Simulation summary

GePb3C3Sn [Pm, monoclinic] / PET-MAD-S 1.6 (machine-learned potential) / E_form: 1.13 eV per atom